Simulation summary

Compound  Space group  Theory  E_f [eV per atom]  measured
Dy2Ga7Ge5  P1  DFT (r2SCAN)  -0.29  -
CdI2-type vanadium diiodide  -  r2SCAN+U+rVV10  -0.77  formation enthalpy = -263.8 kJ/mol (298 K)
Rb2NbF6  P-3m1  DFT (PBE)  -2.99  -
Tm2CuIn  Fm-3m  DFT (r2SCAN)  -0.39  -
ThZrCl8  I-4m2  r2SCAN+rVV10  -2.32  -
Al2SiO5  P21/m  DFT (r2SCAN)  -3.19  Al2SiO5 (phase not stated): formation enthalpy = -619.5 kcal/mol (298 K)
AlCrO3  C2/m  r2SCAN+U  -2.86  -
YCo4Ge2  P42/mnm  DFT (r2SCAN)  -0.30  -
cubic perovskite lanthanum titanium trioxide  -  DFT (PBE)  -3.17  -
TlPbLaSe6  I422  DFT (r2SCAN)  -0.84  -
Zr6FeZn2  P-62m  DFT (PBE)  -0.19  -
YZr2B3  Cmcm  DFT (r2SCAN)  -0.71  -